rhombohedral platinum sesquisulfide (space group R-3m) | r²SCAN + spin-orbit coupling (remark: The undoped crystal's own electrons and holes change the coefficient by 10 μV/K or more up to 10²¹ per cm³ at 300 K, up to 10²¹ at 600 K and up to 10²¹ at 900 K, and the second set's often at heavier doping and lower temperature too. Those values hang on the overlap, and on giving electrons and holes the same relaxation time. r2SCAN can close a real gap. HSE06 gives these bands no gap) | undoped Seebeck coefficient at 300 K in the density-of-states scattering model 7 μV K⁻¹ | undoped Seebeck coefficient at 900 K in the density-of-states scattering model 19 μV K⁻¹